Simulation summary

solid Sn(C6H12NS2)2(C4H9)2 (C6H12NS2 has SMILES CCCCN(C)C(=S)[S-], C4H9 has SMILES [CH2-]CCC), crystalline molecular solid, C2/c symmetry, primitive-cell Z = 2
functional: rev-vdW-DF2
average Sn–S bond length: 2.586 angstrom
average Sn–C bond length: 2.170 angstrom
shortest intermolecular hydrogen–hydrogen contact distance: 2.14 angstrom
shortest intermolecular C···H distance: 2.72 angstrom
shortest intermolecular S···H distance: 2.86 angstrom

2×1-reconstructed Si(001), otherwise H-terminated, reaction SnH4(g) → SnH3* + H* (dissociative adsorption; SnH3 goes to the Ge atom and H to the Si atom) at the two atoms of one dimer (bare Si and bare Ge), 2.36 nm² supercell
functional: HSE06-D3(BJ)//r²SCAN+rVV10
remark: not checked against measurements
pre-reaction adsorption energy, negative when bound: -0.81 eV
reaction energy relative to the separated reactants: -2.62 eV

tetragonal BaIrGe$_{3}$ in I4mm, #107, r²SCAN geometry
functional: DFT-HSE06
(ρ₀λ)_a, constant mean free path: 25.2 ×10⁻¹⁶ Ω m²
c-axis ρ₀λ figure of merit in the constant-mean-free-path approximation: 16.2 ×10⁻¹⁶ Ω m²
resistivity scaling figure of merit ρλ (constant-λ approximation, from orientation-averaged σ): 21.3 ×10⁻¹⁶ Ω m²

Mo(110) (clean surface), reaction [C5H13O2Si]* + Mo(CO)6 → [C5H13O2Si]Mo(CO)5* + CO at a full inhibitor layer of trimethoxy(propyl)silane (bound by Si(nPr)(OMe)3 → SiC5H13O2* + CH2O* + ½ H2; 2.0 per nm²), lateral cell area 1.54 nm², under 10 Pa of gas
functional: transition-state theory on r²SCAN+rVV10
remark: not checked against measurements; with estimated vibrations
−k$_{B}$ d ln k$_{des}$/d(1/T) of the gaseous product at 250 °C: 2.08 eV
log10(ν$_{des}$ / s⁻¹) of the gaseous product at 250 °C: 17.6
lg(k$_{des}$/s⁻¹) for gaseous product desorption, T = 250 °C: -2.5

gaseous Y(nacnac)3, nacnac: N,N'-dimethyl-2,4-pentanediiminato
functional: PBE0-D3(BJ)
d$_{min}$(Y-N), central atom to ligand: 2.332 angstrom
d$_{max}$(Y-N), center to ligand: 2.387 angstrom
intrinsic atomic orbital charge on the central Y: 1.28 e
q(Y) of the central atom from Bader analysis: 2.22 e

β-Si3N4(0001) with 6.0 NH2 and 6.0 NH per nm², band of the rock of CH3 bonded to Si (the highest in wavenumber of 3 such; 3 modes per cell) at the reacting site after the step N-H* + SiMe3Cl → N-SiMe3* + HCl, 1.5 nm² cell
functional: r²SCAN+rVV10
remark: such values missed their lab check in r2SCAN+rVV10; the product may have lower forms
harmonic vibrational frequency (intensity-weighted average): 857 cm-1
harmonic frequency with H replaced by D: 749 cm-1

isolated Cr⁰–Sn⁰ atom pair, lowest state found, E(AB) − E(A) − E(B)
functional: scalar-relativistic ωB97M-V
remark: not checked against measurements
potential energy of interaction with the atoms 0.3 Å apart: 7750.9 eV
potential energy of interaction with the atoms 0.35 Å apart: 5221.9 eV
potential energy of interaction with the atoms 0.4 Å apart: 3652.9 eV
potential energy of interaction with the atoms 0.45 Å apart: 2644.3 eV
potential energy of interaction with the atoms 0.5 Å apart: 1954.5 eV
potential energy of interaction with the atoms 0.6 Å apart: 1060.0 eV

α-cristobalite SiO2(101) with 4.9 single silanols per nm², band of the O-H stretch of OH bonded to Si (3 modes per cell) at the reacting site before the step O-H* + Si(nPr)(OMe)3 → O-Si(nPr)(OMe)2* + MeOH, 1.6 nm² cell
functional: rev-vdW-DF2
remark: such values missed their lab check in r2SCAN+rVV10
harmonic vibrational frequency (intensity-weighted average): 3622 cm-1

NiSi in Pnma, free-standing 0.77 nm thick (100) film, 12 atomic layers, both faces Si-terminated and cut 0.87 Å above the next Ni layer, with 5.4 Cl atoms/nm² adsorbed in an ordered layer on the top face
functional: DFT-r2SCAN
density of states at the Fermi energy per conductor atom: 0.361 states/(eV atom)

orthorhombic Ru$_{2}$Si in Pnma, #62, single Si self-diffusion hop by the vacancy mechanism, 3.25 Å hop along (0.4, -0.5, 0.2) in fractional coordinates
functional: PBEsol + a wind-force scattering model
remark: the same calculation in r2SCAN missed its lab check; its sign is often wrong in transition metals
wind effective charge–resistivity product K for current along the hop direction (negative if the atom is pushed with the electrons): 157 micro-ohm cm

amorphous-phase Ga$_{2}$O$_{3}$, Ga atom (bonded to 4 O; 2.59 Å from the defect) at interstitial H (charge -1; as a hydroxyl; nearest metals Ga at 2.4 Å, Ga at 2.5 Å, Ga at 2.5 Å, Ga at 2.6 Å and Ga at 2.7 Å)
functional: DFT-r2SCAN
remark: such values missed their lab check; a learned potential made the glass; metals trap two of the electrons, and in HSE06 such forms are almost never as stable as charge +1; includes a lasting rearrangement of the glass
nuclear quadrupole coupling constant C_Q of ⁷¹Ga: 19.8 MHz
EFG asymmetry parameter η: 0.32

lanthanum-doped tetragonal HfO$_{2}$ (space group P42/nmc) with La on 6.25% of its cation sites and compensating vacancies on 1.56% of its O sites, Hf$_{30}$La$_{2}$O$_{63}$ SQS supercell, one configuration, matched to the polar phase's (111) plane at -1% biaxial strain, own lowest-energy orientation
functional: r²SCAN+rVV10
remark: not checked against measurements; the tetragonal cell is distorted, and is tetragonal only on average
mean high-frequency relative permittivity: 4.72